When tetragonal Cr<sub>5</sub>W<sub>4</sub> (#139) is calculated with r2SCAN meta-GGA, the density of states N(E) averaged over approximately E<sub>F</sub> ± 0.2 eV is 0.517 states/eV per atom. We ran HSE06 hybrid DFT on tetragonal CuPd<sub>2</sub>Sc (#139) (remark: doubtful: it includes the strain energy of another functional's geometry) and found that its heat of formation is -0.8 eV atom⁻¹. When rhombohedral Sn<sub>2</sub>In<sub>3</sub>Sr<sub>3</sub>GeH<sub>3</sub> (#146) is calculated with PET-OMAD-S+D3(BJ) (machine-learned potential), the atomic volume is 22 Å³/atom. We ran r2SCAN+rVV10 on trigonal Pt<sub>2</sub>TiS<sub>5</sub>Se (#156) and found that its calculated energy of the lowest unoccupied state relative to the highest occupied state is 0.164 eV. Measurements on Bi2Te2Se (R-3m) find a band gap of 0.3 eV. When monoclinic Bi<sub>2</sub>Te<sub>2</sub>Se (#11) is calculated with BLYP, the calculated bandgap is 0.4 eV. When Cd substituting for Sc in Y2ScN3 (Cmc21) (25% Cd) is calculated with r2SCAN meta-GGA, the lattice constant a is 11.88 Å, the cell parameter along the b axis is 6.766 Å, the c is 4.801 Å, the mean dopant-site bond length (CN = 4) is 2.353 Å and the per-atom volume change ΔV/V<sub>0</sub> is 1.006 %. When the (0001) surface of TaCo3 (P63/mmc) (6.2 Å film) is calculated with DFT (PBEsol), the surface energy γ is 2.9 J m-2. We ran DFT (PBEsol) on Ta on the Np site in cubic Al<sub>2</sub>Np (#227) (1-in-8 replacement) and found that its substitution energy E<sub>sub</sub> is 0.1 eV. When a (010)-oriented monoclinic Ni<sub>3</sub>W<sub>4</sub> surface (#8) (slab thickness = 4.0 Å) is calculated with SOGGA (remark: doubtful: the cell's symmetry or starting geometry may have kept it from a lower structure), the work function Φ is 4.4 eV. We ran HSE06 hybrid DFT on the (110) surface of Ta4WMn5 (P4/mmm) (8.5 Å film) and found that its work function Φ is 4.8 eV. We ran DFT-LDA on a (110)-oriented tetragonal ZnCo<sub>2</sub>Si surface (#123) (slab thickness = 3.8 Å) (remark: doubtful: it includes the strain energy of another functional's geometry) and found that its surface energy γ is 2.4 J m-2. When a (11-20)-oriented rhombohedral Au<sub>2</sub>Ti<sub>2</sub>C surface (#166) (slab thickness = 10.6 Å) is calculated with HSE06 hybrid DFT, the work function Φ is 3.8 eV.